Calculated properties

formula; space group; functional; result
Y2Zr2Zn3Cd; I4mm; DFT-r2SCAN; "average DOS within approximately ±0.4 eV of the Fermi level 0.724 states/eV per atom; highest Gamma-point phonon wavenumber of the calculated cell 201.5 cm^-1; mixing energy relative to YZrZn2 and YZrCd2 in the P4/mmm structure 16.28 meV atom⁻¹"
Ta6CN5; R32; WC; average DOS within approximately ±0.4 eV of the Fermi level 0.320 states/eV per atom
orthorhombic Mg3La2Ag; Pmm2; rSCAN; average DOS within approximately ±0.4 eV of the Fermi level 0.785 states/eV per atom
cubic Nb4Rh4SbAs3; P-43m; r2SCAN+rVV10; average DOS within approximately ±0.4 eV of the Fermi level 0.909 states/eV per atom
orthorhombic Ti3VNiZn; Imm2; DFT-PBEsol; "average DOS within approximately ±0.4 eV of the Fermi level 0.998 states/eV per atom; Hill-averaged shear modulus GH 48.38 GPa; VRH Young's modulus 130.8 GPa; highest Gamma-point phonon wavenumber of the calculated cell 310.1 cm^-1; Poisson's ratio νH in the Hill approximation 0.352; polycrystalline longitudinal sound velocity 5.870 km s⁻¹"
monoclinic Hf2ZrS2TeSe3; Cm; DFT (LDA); average DOS within approximately ±0.4 eV of the Fermi level 0.170 states/eV per atom
TiTe2; Fd-3m; DFT-PBEsol; "average DOS within approximately ±0.4 eV of the Fermi level 0.526 states/eV per atom; Hill-averaged shear modulus GH 17.73 GPa; VRH Young's modulus 46.84 GPa; C11 63.07 GPa; C12 33.78 GPa; C44 20.15 GPa"
La2PdIrIn4; Amm2; DFT-r2SCAN; "average DOS within approximately ±0.4 eV of the Fermi level 0.566 states/eV per atom; highest Gamma-point phonon wavenumber of the calculated cell 151.2 cm^-1; mixing energy relative to LaIrIn2 and LaPdIn2 in the Cmcm structure 7.241 meV atom⁻¹"